Simulation summary

At the r²SCAN+rVV10 level, Cl-covered Si(100) at 10.2 Cl atoms/nm², starting from the clean p(2×2) buckled-dimer surface (1.18 nm² cell) (remark: a rebuilt layer, which a real surface needn't reach; from a provisional projection) shows a baseline mean ICOHP per surviving Si–Si back bond, prior to modification, surface Si that goes on to bond 1 added Cl of -5.49 eV and an avg. ICOHP (Si–Si back bonds, intact), after modification, surface Si bound to 1 added Cl of -5.30 eV. According to r²SCAN+rVV10, the initially clean, siloxane-terminated α-quartz SiO2(0001) surface after adsorption of 0.7 HBr molecules per nm² (1.44 nm² cell) (remark: a rebuilt layer, which a real surface needn't reach; from a provisional projection) has an initial mean ICOHP of intact O–Si backbonds, surface O later bonded to 1 added H of -8.95 eV and a mean ICOHP per intact O–Si back bond in the modified surface, surface O carrying 1 added H of -9.46 eV.